## aqueous GeH2(SiH3)-SiH3 + HF reaction (Ge–Si cleavage, SiGe cluster model), direct mechanism with no adduct intermediate, 4 additional explicit waters, etchant concentration 1 mol/L
ωB97M-V/SMD//B3LYP-D4 results
remark: this method missed its lab check
G_rel of the reactant complex (RC) at 25 °C, with the infinitely separated reactants set to zero: 29.5 kJ/mol
ΔG(TS) vs. isolated reactants at 25 °C (Ge–F formation, Ge–Si scission, 4 H transfers): 172.1 kJ/mol
G(product complex) − G(separated reactants) at 25 °C: 17.2 kJ/mol